interstitial hydrogen in amorphous indium magnesium zinc oxide (In:Mg:Zn = 3:1:2) (mean over sites) was studied in HSE06 (relaxed in HSE06) (remark: a learned potential made the glass; probably too shallow; leaves out levels buried in the valence band, so may be too shallow), where its Kohn-Sham eigenvalue of the occupied H state minus E_CBM (q = -1) equals -1.78 eV. Within HSE06, hydrogen interstitial defect in a-In-Si-O, In/Si = 14/1 (mean over 6 sites with 3 In around the site) (remark: a learned potential made the glass; probably too shallow; leaves out levels buried in the valence band) is found to have a Kohn-Sham eigenvalue of the occupied H state minus E_CBM (q = -1) of -1.39 eV. interstitial hydrogen in amorphous indium hafnium zinc oxide (In:Hf:Zn = 3:1:2) (mean over sites) was studied in HISS (remark: a learned potential made the glass; leaves out levels buried in the valence band, so may be too shallow), where its Kohn-Sham eigenvalue of the occupied H state minus E_CBM (q = -1) equals -3.13 eV. Within HSE06, hydrogen interstitial defect in a-In-Ge-O, In/Ge = 5/1 (mean over 9 sites with 2 In around the site) (remark: a learned potential made the glass; probably too shallow; leaves out levels buried in the valence band) is found to have a Kohn-Sham eigenvalue of the occupied H state minus E_CBM (q = -1) of -1.76 eV.